{"compound": "aqueous-phase Ge–Cl scission of Ge(OH)₃-Cl by the HF₂⁻ ion", "system": "with 3 extra explicit water molecules and 1 M etchant, via an associative route", "method": "r²SCAN-D4/SMD//B3LYP-D4", "remark": "this method missed its lab check", "Gibbs free energy of activation ΔG‡ at 25 °C for the greatest climb from the reactants or any previously reached minimum [kJ/mol]": 14.2, "common logarithm of the transition-state theory (TST) rate per bond per second in 1 molar etchant at 25 °C": 10.3}
{"compound": "HF attack on a Ga(OH)₂(H₂O)-AsH₂ cluster representing GaAs with Ga–As bond rupture in aqueous medium", "system": "3 additional explicit water molecules, 1 M etchant, pathway in which the metal first binds the incoming group", "method": "PBE0-D3(BJ)/SMD//B3LYP-D4", "remark": "this method missed its lab check; the metal has fewer neighbors than in many solids, so may react far more easily than its film; the metal may hold too few waters; ωB97M-V's barriers on metals are below measured ones", "Gibbs free energy of activation ΔG‡ at 25 °C for the greatest climb from the reactants or any previously reached minimum [kJ/mol]": 70.8, "common logarithm of the transition-state theory (TST) rate per bond per second in 1 molar etchant at 25 °C": 0.4}
{"compound": "oxidation by aqueous H₂O₂ of the Si-Si bond at a (100)-like SiH₂-Si edge site of the H-terminated Si10 cage model of silicon", "system": "3 additional explicit water molecules, 1 M etchant, stepwise oxidation", "method": "r²SCAN-D4/SMD//B3LYP-D4", "remark": "this method missed its lab check; a lower path may exist", "Gibbs free energy of activation ΔG‡ at 25 °C for the greatest climb from the reactants or any previously reached minimum [kJ/mol]": 102.0, "common logarithm of the transition-state theory (TST) rate per bond per second in 1 molar etchant at 25 °C": -5.1}
{"compound": "the aqueous cleavage of the Si-N bond of Si(NH2)2F-NH2 (a cluster model of silicon nitride) by acid hydrolysis with H3O⁺", "system": "3 further explicit waters, etchant at 1 mol/L, a second alternative to the lowest path found, associative path", "method": "DLPNO-CCSD(T)/CBS//B3LYP-D4 plus ωB97M-V/SMD solvation", "remark": "this method missed its lab check; ωB97M-V's Si-N barriers are far below those from measured etch rates", "Gibbs free energy of activation ΔG‡ at 25 °C for the greatest climb from the reactants or any previously reached minimum [kJ/mol]": 55.4}
{"compound": "oxidation by aqueous peracetic acid (PAA) of the Ge–Ge bond in germanium modeled as a GeH(GeH₃)F–GeH₃ cluster", "system": "3 additional explicit water molecules, 1 M etchant, single-step oxidation, alternative to the lowest pathway found", "method": "ωB97M-V/SMD//B3LYP-D4", "remark": "this method missed its lab check; probably too high, as this functional overestimates saddles with a long O-O bond; ωB97M-V's barriers for Ge and SiGe are far above those from measured etch rates", "Gibbs free energy of activation ΔG‡ at 25 °C for the greatest climb from the reactants or any previously reached minimum [kJ/mol]": 125.9}
{"compound": "Si-O bond cleavage in Si(OH)₃-OH by HCl in aqueous solution", "system": "3 more waters included explicitly, 1 mol dm⁻³ etchant with its components already associated, proceeds associatively", "method": "ωB97M-V/SMD//B3LYP-D4", "remark": "this method missed its lab check", "Gibbs free energy of activation ΔG‡ at 25 °C for the greatest climb from the reactants or any previously reached minimum [kJ/mol]": 71.7, "log10(k_Eyring/s⁻¹) per bond at 25 °C with 1 mol/L pre-associated etchant": 0.2}
{"compound": "aqueous-phase Si–H scission of Si(OH)₃-H by the HF₂⁻ ion", "system": "with 3 extra explicit water molecules and 1 M etchant, via an associative route", "method": "DLPNO-CCSD(T)/CBS//B3LYP-D4 plus ωB97M-V/SMD solvation", "remark": "this method missed its lab check", "Gibbs free energy of activation ΔG‡ at 25 °C for the greatest climb from the reactants or any previously reached minimum [kJ/mol]": 61.1, "common logarithm of the transition-state theory (TST) rate per bond per second in 1 molar etchant at 25 °C": 2.1}
{"compound": "Si-Si scission by HF₂⁻(aq) (Si model cluster: SiH₂(OH)-SiH₂OH)", "system": "3 added explicit waters, c(etchant) = 1 mol/L, associative path instead of the lowest path located", "method": "ωB97M-V/C-PCM//B3LYP-D4", "remark": "this method missed its lab check", "Gibbs free energy of activation ΔG‡ at 25 °C for the greatest climb from the reactants or any previously reached minimum [kJ/mol]": 68.4}
{"compound": "the aqueous cleavage of the B-O bond of B(OH)2-OSi(OH)3 (a cluster model of borosilicate glass) by HF2⁻", "system": "3 further explicit waters, etchant at 1 mol/L, associative path", "method": "LC-ωPBE-D3(BJ)/SMD//B3LYP-D4", "remark": "this method missed its lab check; a lower path may exist", "Gibbs free energy of activation ΔG‡ at 25 °C for the greatest climb from the reactants or any previously reached minimum [kJ/mol]": 42.3, "common logarithm of the transition-state theory (TST) rate per bond per second in 1 molar etchant at 25 °C": 5.4}
{"compound": "aqueous cleavage of the Si-O bond of Si(CH3)3-OSi(OH)3 (a cluster model of a silylated oxide or low-k film) by two HF", "system": "with 3 extra waters treated explicitly, 1 mol L⁻¹ preassembled etchant, direct pathway involving no adduct", "method": "LC-ωPBE-D3(BJ)/SMD//B3LYP-D4", "remark": "this method missed its lab check", "Gibbs free energy of activation ΔG‡ at 25 °C for the greatest climb from the reactants or any previously reached minimum [kJ/mol]": 95.5, "log10(k_Eyring/s⁻¹) per bond at 25 °C with 1 mol/L pre-associated etchant": -3.9}
{"compound": "ethylenediamine-mediated aqueous Si–N bond hydrolysis in the Si(NH₂)₃-NHSiH₃ cluster model of SiN_x", "system": "3 added explicit waters, c(etchant) = 1 mol/L, associative path instead of the lowest path located", "method": "ωB97M-V/SMD//B3LYP-D4", "remark": "this method missed its lab check; ωB97M-V's Si-N barriers are far below those from measured etch rates", "Gibbs free energy of activation ΔG‡ at 25 °C for the greatest climb from the reactants or any previously reached minimum [kJ/mol]": 69.5}
{"compound": "aqueous cleavage of the Si-Si bond of Si(OH)3-SiH2BH3⁻ (a cluster model of boron-doped silicon) by F⁻", "system": "with 3 extra explicit water molecules and 1 M etchant, via an associative route", "method": "ωB97M-V/C-PCM//B3LYP-D4", "remark": "this method missed its lab check; continuum solvation is poor at so high a charge", "Gibbs free energy of activation ΔG‡ at 25 °C for the greatest climb from the reactants or any previously reached minimum [kJ/mol]": 107.3, "common logarithm of the transition-state theory (TST) rate per bond per second in 1 molar etchant at 25 °C": -6.0}
{"compound": "the aqueous cleavage of the Ga-O bond of Ga(OH)2(H2O)-OGa(OH)2(H2O) (a cluster model of Ga2O3) by H2PO4⁻", "system": "3 further explicit waters, etchant at 1 mol/L, a path on which the metal first binds the new group", "method": "PBE0-D3(BJ)/SMD//B3LYP-D4", "remark": "this method missed its lab check; the metal has fewer neighbors than in many solids, so may react far more easily than its film; the metal may hold too few waters; ωB97M-V's barriers on metals are below measured ones; forms with a further bridge, which can be much lower, were left out", "Gibbs free energy of activation ΔG‡ at 25 °C for the greatest climb from the reactants or any previously reached minimum [kJ/mol]": 29.6, "common logarithm of the transition-state theory (TST) rate per bond per second in 1 molar etchant at 25 °C": 7.6}
{"compound": "aqueous cleavage of the Si-N bond of Si(NH2)2F-NHSiH3 (a cluster model of silicon nitride) by NH2OH (by its O)", "system": "3 added explicit waters, c(etchant) = 1 mol/L, associative path instead of the lowest path located", "method": "r²SCAN-D4/SMD//B3LYP-D4", "remark": "this method missed its lab check; ωB97M-V's Si-N barriers are far below those from measured etch rates", "Gibbs free energy of activation ΔG‡ at 25 °C for the greatest climb from the reactants or any previously reached minimum [kJ/mol]": 58.4}
{"compound": "the aqueous cleavage of the Si-O bond of Si(OH)2F-OSi(OH)3 (a cluster model of SiO2) by NH3", "system": "3 further explicit waters, etchant at 1 mol/L, associative path", "method": "LC-ωPBE-D3(BJ)/SMD//B3LYP-D4", "remark": "this method missed its lab check", "Gibbs free energy of activation ΔG‡ at 25 °C for the greatest climb from the reactants or any previously reached minimum [kJ/mol]": 82.7, "common logarithm of the transition-state theory (TST) rate per bond per second in 1 molar etchant at 25 °C": -1.7}
{"compound": "Si-Si bond cleavage in Si(SiH₃)₂(OH)-SiH₃ (a cluster model of silicon) by F⁻ in aqueous solution", "system": "with 4 extra explicit water molecules and 1 M etchant, via an associative route", "method": "ωB97M-V/C-PCM//B3LYP-D4", "remark": "this method missed its lab check", "Gibbs free energy of activation ΔG‡ at 25 °C for the greatest climb from the reactants or any previously reached minimum [kJ/mol]": 59.0, "common logarithm of the transition-state theory (TST) rate per bond per second in 1 molar etchant at 25 °C": 2.5}